When the thallium copper sulfide Tl3Cu8S7 [Pmm2] is calculated with r2SCAN (remark: the magnetic order is undecided), the magnetic moment is 0.02 μB per atom.
We ran PBE on the Nb-Ir compound NbIr3 [Pm-3m] and found that its magnetic moment is 0.00 μB per atom.
We ran HSE06 on the cesium praseodymium molybdenum oxide CsPrMo2O8 [Pccm] (remark: 4f moments left out) and found that its magnetic moment is 0.00 μB per atom.
We ran r2SCAN on the calcium cobalt nickel boride Ca3Co7Ni2B6 [Cmmm] and found that its magnetic moment is 0.00 μB per atom.
When ScNbSb [I4/mmm] is calculated with r2SCAN, the magnetic moment is 0.00 μB per atom.
We ran r²SCAN+U on NiMnSb2O8 [Imm2] and found that its magnetic moment is 0.42 μB per atom.
We ran r²SCAN+rVV10 on ordered Ba0.5Sr0.5I2 [Pmn2_1] and found that its magnetic moment is 0.00 μB per atom.
We ran r2SCAN on Ta3Ni3BP2 [P-62m] (remark: the magnetic order is undecided) and found that its magnetic moment is 0.05 μB per atom.
We ran HSEsol on Cs3Si3P5 [Pmm2] and found that its magnetic moment is 0.00 μB per atom.
When K2Fe3CuAs4 [Ibam] is calculated with r²SCAN+rVV10, the magnetic moment is 0.30 μB per atom.
When the potassium sodium selenide KNaSe [Pnma] is calculated with r2SCAN, the magnetic moment is 0.00 μB per atom.
We ran r2SCAN on Ta3W2Ge3C [P6_3/mcm] and found that its magnetic moment is 0.00 μB per atom.
We ran r2SCAN on AgMo6Se8 [R-3] and found that its magnetic moment is 0.00 μB per atom.
We ran r2SCAN on the scandium silicide Sc2Si [Pnma] and found that its magnetic moment is 0.61 μB per atom.
When the rhodium iridium oxide Rh2IrO6 [P2_1/c] is calculated with r2SCAN (remark: the magnetic order is undecided), the magnetic moment is 0.08 μB per atom.
We ran r²SCAN+rVV10 on the calcium gallium germanide CaGaGe [P6_3/mmc] and found that its magnetic moment is 0.00 μB per atom.